DFT results

Q: What does OFR2 give for Sr$_{2}$IrO$_{4}$ [I4/mmm, No. 139]?
A: The D(E) averaged from about 0.2 eV below to about 0.2 eV above E$_{F}$ is 0.528 states/eV per atom.